Compound  Symmetry  Case  Theory  Remark  Substitutional energy [eV]
In₇AlAs₅Sb₃  No. 6  Sn atom occupying an As lattice site (site 1 of 5), 1 out of 10  MACE-MPA-0+D3(BJ) (machine-learned potential)  -  0.73
BaMg2  P63/mmc  Sr substituting for Ba, 1 in 12  optB88-vdW  doubtful: it includes the strain energy of another functional's geometry  0.03
chalcopyrite CuGaTe2  I-42d  Li substituting for Ga, 1 in 8  GGA-PBEsol  -  -0.23
Bi₂OS₂  No. 72  Mg atom occupying a Bi lattice site, 1 out of 12  r2SCAN meta-GGA  -  -1.27
Au₃Cu intermetallic  No. 221  Sn atom occupying an Au lattice site, 1 out of 24  PET-OMAD-S (machine-learned potential)  -  0.04
α2-trititanium aluminide  -  Ir atom occupying a Ti lattice site, 1 out of 18  PET-OMAD-S+D3(BJ) (machine-learned potential)  -  -1.09
Chevrel phase CaMo₆S₈  -  Se atom occupying a S lattice site (next to 1 Ca and 3 Mo), 1 out of 16  r2SCAN meta-GGA  -  0.63
tetragonal barium molybdate(VI)  -  Ag atom occupying a Mo lattice site, 1 out of 4  HSE06 hybrid DFT  -  14.65
Y2AuZn7  C222  Al substituting for Zn (site 2 of 5), 1 in 21  r2SCAN meta-GGA  -  -0.30
Zn₂Sn₂AsSb₃  No. 5  Bi atom occupying a Sb lattice site (site 1 of 2), 1 out of 12  HSE06 hybrid DFT  -  0.32
Nb3Ir  Pm-3n  Ni substituting for Ir, 1 in 8  HSE06 hybrid DFT  -  2.24
4H-carborundum  -  Re atom occupying a Si lattice site (site 1 of 2), 1 out of 16  PET-OMat-S (machine-learned potential)  -  4.38
WMoSeTe3  Pmm2  Sb substituting for Te (site 1 of 3), 1 in 12  HSE06 hybrid DFT  doubtful: it includes the strain energy of another functional's geometry  1.42
Cd₇ZnSe₅Te₃  No. 6  Cl atom occupying a Se lattice site (site 2 of 5), 1 out of 10  MACE-MPA-0 (machine-learned potential)  -  -0.13
Hf₄SnS₇Se₃  No. 156  Zr atom occupying a Hf lattice site (site 3 of 4), 1 out of 12  r2SCAN+rVV10  -  -0.01
ordered CaBr₁.₅Cl₀.₅  No. 6  Ag atom occupying a Ca lattice site (next to 5 Br and 1 Cl), 1 out of 8  GGA-PBEsol  -  6.12
TaMo₂ intermetallic  No. 164  Re atom occupying a Mo lattice site (next to 2 Mo and 6 Ta), 1 out of 24  GGA-PBEsol  -  -0.36
MgCd4Zn2Te7  Imm2  Al substituting for Zn (site 1 of 2), 1 in 4  GGA-PBEsol  -  0.98
Pd₃NiSe₄ (palladium nickel selenide)  No. 84  Bi atom occupying a Pd lattice site (site 1 of 2), 1 out of 12  DFT-LDA  doubtful: it includes the strain energy of another functional's geometry  0.68
CrTi₂Ge₂ (chromium titanium germanide)  No. 127  W atom occupying a Ti lattice site, 1 out of 12  HSE06 hybrid DFT  -  1.94
ScSbSe3  -  Pb substituting for Sb in a sheet, 1 in 4  SevenNet-l3i5 (machine-learned potential)  -  -0.41
hexagonal Ga2S3  P61  Rh substituting for Ga (site 2 of 2), 1 in 12  r2SCAN meta-GGA  -  1.93
LaFeAl₄ intermetallic  No. 51  Cd atom occupying an Al lattice site (next to 6 Al, 2 Fe and 4 La), 1 out of 16  r2SCAN meta-GGA  -  0.81
TiTaV₂Ge₂ (titanium tantalum vanadium germanide)  No. 99  Zr atom occupying a Ta lattice site, 1 out of 4  MS-B86bl  doubtful: it includes the strain energy of another functional's geometry  -0.83
Rh7Sn  Fm-3m  Pb substituting for Sn, 1 in 4  GGA-PBEsol  -  1.55
Te (tellurium)  No. 19  substitutional Sb (site 2 of 4), 1 out of 32  optPBE-vdW  doubtful: it includes the strain energy of another functional's geometry  0.38
In3AlSe6  Cm  Zr substituting for In (4-fold site), 1 in 12  r2SCAN+D3(BJ)  -  -2.06
GaB₄P₄Sb  No. 82  Si atom occupying a P lattice site, 1 out of 16  MACE-MPA-0 (machine-learned potential)  -  0.68
ordered Sn₀.₃₁₂₅Ge₀.₄₃₇₅Si₀.₂₅  No. 156  Pb atom occupying a Sn lattice site (next to 3 Si and 1 Sn), 1 out of 15  r2SCAN meta-GGA  -  0.55
Cs₂Sb₂Al₂O₇  No. 164  K atom occupying a Cs lattice site, 1 out of 6  r2SCAN+rVV10  -  0.18
Sc₅Ru₄Rh intermetallic  No. 123  Nb atom occupying a Sc lattice site (site 2 of 3), 1 out of 20  GGA-PBEsol  -  -0.49
orthorhombic LaGaO3  Pnma  In substituting for Ga, 1 in 8  r2SCAN meta-GGA  -  1.32